an individual Mo adatom on Cu(110) at +3% (tensile) in-plane biaxial strain was studied in transition-state theory on r2SCAN+rVV10 (remark: not checked against measurements; the adatom is metastable, as it's lower once it enters or rearranges the surface; only a scale, as the barrier is under 3 kT), where its hop frequency per pathway in the easiest direction at 400 °C equals 1.2e+11 s⁻¹.